Calculated properties

With r2SCAN+rVV10, we obtain for PdPt<sub>2</sub>NiV<sub>2</sub> in No. 25 (remark: doubtful: it includes the strain energy of another functional's geometry) a ΔE<sub>f</sub> of -0.45 eV/atom.
With GGA-PBEsol, we obtain for InCoPdSc in No. 216 a ΔE<sub>f</sub> of -0.52 eV/atom.
Calculations on LuRb<sub>3</sub>BrCl<sub>5</sub> in No. 1 with r²SCAN yield a ΔE<sub>f</sub> of -2.39 eV/atom.
With r2SCAN+rVV10, we obtain for TiRh4Pt in F-43m (remark: doubtful: it includes the strain energy of another functional's geometry) a ΔE<sub>f</sub> of -0.10 eV/atom.